Calculations on MgB2SeS3 [#8] ((100) plane strained biaxially by +2.25%) with DFT (r2SCAN) yield a theoretical VBM–CBM gap of 2.1 eV.

With hybrid DFT (HSE06), we obtain for CoPtCu10 [#12] (at a pressure of 3 GPa) a theoretical VBM–CBM gap of 0.0 eV.